[PBEsol ΔSCF on r²SCAN+rVV10 geometries] half-monolayer (2×1) phase of O in triply coordinated sites on Mo(110), surface Mo atom (bonded to O and 10 Mo, and to Cl of the adsorbate; 1.1 Å below the adsorbate-free surface's top heavy atom; one of 2 alike) beside intact adsorbed AlCl3, θ = 0.89 nm⁻² (remark: its lab check passed, but had no case like this; at best metastable, as a reacted form is lower): core-level Mo 3d5/2 binding energy (from the Fermi level, calibrated to one measured line) = 227.90 eV, core-level Mo 3d5/2 binding-energy shift (relative to the substrate's own line) = 0.01 eV